Calculated properties

At the r2SCAN+rVV10 level, a Pca2_1 Hf₀.₅Zr₀.₅O₂ (100) slab in vacuum (6 cation layers) (polar axis c, Hf and Zr in alternate planes, 1×2 cell, bare, doped with 1 Ta for Hf and 1 N for O per 51 Å² cell, dopants in the middle layers) (remark: not checked against measurements; the doped film is only metastable; the k-mesh can miss a band edge) shows a vacuum level minus VBM at the face whose vacuum level was higher before doping of 7.58 eV, a surface ionization energy, face with the lower undoped-film vacuum level of 7.48 eV, an electron affinity at the face with the higher vacuum level before doping of 3.65 eV, a χ at the face whose vacuum level was lower before doping of 3.56 eV and a theoretical energy band gap (counting any surface states) of 3.92 eV.

At the harmonic transition-state theory on rev-vdW-DF2 level, the dissociation of Rh(acac)(CO)₂* into Rh(CO)₂* and acac* on the Rh(111) surface (acac: acetylacetonate) (remark: this method missed its lab check on barriers; a ligand is bound by another atom than usual; the barrier may be too low, as DFT didn't follow the whole path; DFT didn't follow the whole path) shows a 300 °C reverse rate constant per site at unit coverages, log10(k/s⁻¹) of 7.4.

According to TASK on r2SCAN geometries, Ge-doped InSb (F-43m, 2.3×10²⁰ cm⁻³, 1.56% of Sb sites substituted) (ordered neutral dopants, r2SCAN+rVV10 lattice parameters of the pristine host, spin-orbit coupling neglected) (remark: not checked against measurements) has a band velocity at the Fermi surface normalized to the undoped band's (corrected for the dopant array's band folding) of 0.99, an unfolded spectral weight at the Fermi level of 98 %, a Ge-projected weight of the band at EF of 1.7 % and a projection of the pristine host band onto the atom the dopant replaces, at the Fermi surface of 1.3 %.

At the GGA-PBEsol level, N migration in bulk Ir (remark: the same calculation in r2SCAN missed its lab check) shows an Arrhenius activation energy for diffusion, including any point-defect formation term of 2.10 eV.

At the HSE level, C on O's site with added H near the interface of amorphous Al2O3 on bixbyite In2O3(001) (6.2 Å into the bixbyite In2O3 from interface 1) (remark: one site in one model) shows a total spin moment in charge state 0 of 1 μB and a largest local magnetic moment by Hirshfeld analysis, on C, charge state 0 of 0.56 μB.

At the r²SCAN level, Zn on Ga's site next to interstitial H in CuAu-I ordered InGaAs2 in P-4m2 (In and Ga in alternate (001) planes (the real alloy is mostly random), charge 0, Cs symmetry, local vibrational mode: the 3rd highest of 3, a bend or wag of H across its bond to As) shows a ν_harm of 412 cm⁻¹, a vibrational wavenumber in the harmonic approximation using a cell with 64 sites and a single k point of 420 cm⁻¹ and a harmonic wavenumber with deuterium substituted for the hydrogen atom of the defect of 304 cm⁻¹.

At the r²SCAN level, cleavage through a sheet of Bi on Mo sites in the (100) plane of Mo in Im-3m (2.52 Bi per nm² or 1 per 4 primitive cells of the plane, neutral cell, cut between atomic planes 1.58 Å apart, with Bi on the relaxed surface after cleaving) (remark: r2SCAN probably overstates the clean faces' magnetism) shows an electron work function (of the face with Bi) of 3.49 eV.

According to ωB97X-D3(BJ), gaseous Cr(CO)4(PMe3)⁺ (quartet, cation of: tetracarbonyl(trimethylphosphine)chromium) (remark: a ground state's spin is unsure) has a Cr–C distance (center to ligand) of 2.004 Å, a Cr–P distance of 2.460 Å, a smallest C–Cr–C valence angle of 89 deg, a widest angle at chromium between two Cr–C bonds of 166 deg, a smallest angle between Cr–C and Cr–P bonds at the same Cr atom of 96 deg and a largest ∠C–Cr–P of 99 deg.

At the r2SCAN on HSE06 geometries level, Mn(Ga)–B(Ga) in hexagonal GaN (charge +1, spin 3/2, about C1 symmetry, nucleus: Ga with 4 N at 1.93 to 2.01 Å, 3.24 Å from the atom with the most spin) shows a ⁶⁹Ga quadrupolar coupling constant CQ of 16.0 MHz and a net unpaired spin inside the atomic Voronoi polyhedron of 0.011 electrons.

At the DD-PBE0 on HSE06 geometries level, Y(Al)–Cl(O) in alpha-Al₂O₃ in R3̄c, #167 (charge 0, spin 1/2, about C1 symmetry, nucleus: Y with 8 O at 2.09 to 3.07 Å and 1 Cl at 2.44 Å, part of the defect and with the most spin) (remark: hardly checked against measurements for such a metal; this charge is never the stable one; the orbital term is left out, and may be large; the isotropic part lacks core polarization) shows a ⁸⁹Y isotropic hyperfine coupling constant of 10.8 MHz and an A_dip(⁸⁹Y) (A∥ = A_iso + 2A_dip) of 5.82 MHz.

According to optB88-vdW//rev-vdW-DF2, C/Ni₂Al₃(101̄1) adlayer system with atomic C on the Al termination (cell cross-section 1.21 nm^2) (remark: not checked against measurements; the surface itself rearranges; at best metastable in rev-vdW-DF2; lies above a mixture of thinner and denser layers in rev-vdW-DF2) has an integral formation energy per adsorbate at 10.8 nm⁻², CH₄(g)/H₂(g) references of 1.99 eV.

According to LAK on r2SCAN geometries, an O atom (bonded to 1 In, 1 Ga and 1 Zn; 3.74 Å from the defect) at interstitial H (charge +1; as a hydroxyl; nearest metals Ga at 2.4 Å, Zn at 2.6 Å, Ga at 2.7 Å, Ga at 3.3 Å and In at 3.4 Å) in a-In–Ga–Zn–O with cation ratio In:Ga:Zn = 1:2:1 (remark: such values missed their lab check; a learned potential made the glass) has a NQCC C_Q for ¹⁷O of 4.31 MHz.

At the r2SCAN+rVV10 level, the band of the O-H stretch of OH bonded to Hf (the higher in wavenumber of 2 such; one mode per cell) at the reacting site after the step Hf-O-H* + Ti(OMe)4 → Hf-O-Ti(OMe)3* + MeOH (earlier: HfCl4 binds at O-H and loses Cl as HCl, then H2O replaces the grafted group's Cl with OH, releasing HCl (three times)) on hydroxylated (101) face of α-cristobalite SiO₂ with 4.9 OH nm⁻² present as single silanols (supercell cross-section 1.6 nm²) (remark: not checked against measurements; the product may have lower forms) shows a surface-normal component of the infrared intensity per cell of 6.5 km/mol.

According to HSE06 on r2SCAN geometries, a missing phosphorus atom at the indium-terminated core of the 30° Shockley partial in InP in F4̄3m, #216 (Burgers vector 1/6⟨112⟩, line along ⟨110⟩, glide plane (111), core structure: glide set, with its core atoms paired along the line, one defect per 16.7 Å of line) (remark: the same calculation in r2SCAN missed its lab check in Si; the core shifts or is rebuilt, so it depends on the defects' spacing; includes the potential of a charged line, which depends on the cell) has a binding energy to the dislocation (positive = attractive) at a Fermi level 0.83 eV above the VBM of 1.03 eV and a binding energy to the dislocation (positive = attractive) at a Fermi level 1.33 eV above the VBM of 1.04 eV.

At the r²SCAN level, Co on the Sc sublattice at the Σ5 (310)[001] symmetric tilt GB of Cu3Au-type Al₃Sc (energetically preferred site, 1.06 nm² of boundary area per solute atom) shows a shortest Co-Al distance from the solute of 2.30 Å, a shortest Co-Sc distance from the solute of 2.59 Å, a Co solute charge from Bader analysis of -4.58 e, a μ_Hirshfeld(Co solute) of 0.00 μB and a Voronoi volume VV of solute Co of 12.0 Å³.

According to RPBE//rev-vdW-DF2, the reaction Al(N(CH3)2)(iPr-amd)* → Al(N(CH3)2)* + iPr-amd* on Al/Cu-terminated η2-CuAl(001) (axes b < c < a) (iPr-amd: N,N'-diisopropylacetamidinate) (remark: this method puts whole depositions too far uphill) has an energy of reaction with all species adsorbed separately of 0.07 eV.